lanthanum tin antimonide La₅Sn₂Sb (I4/mcm)
functional: r2SCAN
average Bader charge of La: 1.07 e
average Bader charge of Sn: -1.72 e
average Bader charge of Sb: -1.88 e

La8Cu7O19 (C2/c)
functional: r2SCAN+U
calculated band gap Eg: 1.2 eV